Crystal & Symmetry & Theory & Electronic density of states near the Fermi level (within about 0.2 eV) [states/eV per atom] \\
\hline
Al$_2$B$_3$As$_3$Sb$_2$ & Imm2 & optB88-vdW & 0.073 \\